Calculations on Lu$_{2}$C (R$\bar{3}$m) with HSE06 yield an elastic Debye temperature θ$_{D}$ of 274.9 K.

Calculations on GaAgTe$_{2}$ (P$\bar{4}$m2) with r2SCAN yield a D$_{calc}$ of 5.857 g/cm3, an average distance from each atom to its closest neighbor of 2.690 Å, a lattice parameter a of 4.332 Å, a c lattice constant of 6.537 Å and a mean distance between the tellurium site and the 4 closest atoms of 2.714 Å. In experiments on GaAgTe2 (chalcopyrite, I-42d), the density is 6.05 g/cm³ (X-ray).